Si(111), with one H on each top Si atom, etch step (*Si)GeH2Cl + HCl(g) → *SiH + GeH2Cl2(g) (HCl breaking the last Ge-Si back bond), 1.15 nm² cell; r2SCAN+rVV10 (remark: its k-points omit Γ, so the gap may be too wide); vacuum-aligned lowest unoccupied level of the product slab, free of gaseous products -3.62 eV